{"compound": "CsYScI6", "space_group": "C2", "method": "hybrid DFT (HSE06)", "calculated least direct gap [eV]": 1.60, "calculated band gap with spin-orbit coupling [eV]": 1.57}
{"compound": "Mg(VO)2(PO4)2", "space_group": "C2", "method": "hybrid DFT (HSE06)", "calculated least direct gap [eV]": 3.76}
{"compound": "K2Ba2O3", "space_group": "C2/m", "method": "hybrid DFT (HSE06)", "calculated least direct gap [eV]": 2.66, "calculated band gap with spin-orbit coupling [eV]": 2.23}
{"compound": "Mg6NiO8", "space_group": "Fm-3m", "method": "hybrid DFT (HSE06)", "calculated least direct gap [eV]": 3.57, "calculated band gap with spin-orbit coupling [eV]": 3.18}
{"compound": "MnIn2O5", "space_group": "Pnma", "method": "hybrid DFT (HSE06)", "calculated least direct gap [eV]": 2.63}
{"compound": "PaTeClO6", "space_group": "Imma", "method": "hybrid DFT (HSE06)", "calculated least direct gap [eV]": 3.46, "calculated band gap with spin-orbit coupling [eV]": 3.52, "calculated least direct gap with spin-orbit coupling [eV]": 3.52}
{"compound": "Cs3HF2", "space_group": "I4/mmm", "method": "hybrid DFT (HSE06)", "calculated least direct gap [eV]": 4.01, "calculated band gap with spin-orbit coupling [eV]": 4.01}
{"compound": "CaSnSe3", "space_group": "R-3", "method": "r²SCAN+rVV10", "calculated least direct gap [eV]": 1.47, "calculated band gap with spin-orbit coupling [eV]": 1.23}